First-principles data

With r2SCAN+rVV10, we obtain for a cluster of 3 Ru atoms on α-cristobalite SiO$_2$(101) with 4.9 surface Cl per nm² (most stable structure that is 3D or stands on the surface) a shortest Ru-Ru distance in the cluster of 2.35 Å, a minimum distance to surface Cl atoms of 2.56 Å, an overall charge state of the cluster from Bader charge analysis of 0.06 e, a cluster net spin magnetic moment from Hirshfeld analysis of 7.8 μB and an energy to detach the cluster from the support with its shape held frozen (positive if bound) of 1.06 eV.